First-principles data

* NbCu<sub>7</sub> [Fm-3m]: SCAN+rVV10 magnetic moment per atom 0.24 μB/atom
* ScIn<sub>3</sub>S<sub>6</sub> [R-3], -1% biaxial strain in the (10-10) plane: r2SCAN meta-GGA conduction-band effective mass 0.19 m₀
* SrRhF<sub>6</sub> [R-3m]: r2SCAN meta-GGA magnetic moment per atom 0.12 μB/atom
* Al5PSb4 [R3m], +0.5% biaxial strain in the (0001) plane: r2SCAN meta-GGA hole effective mass (harmonic mean over directions) 0.227 m₀, energy relative to the unstrained structure 0.560 meV per atom, average of the two in-plane principal stresses (tension taken as positive) 0.644 GPa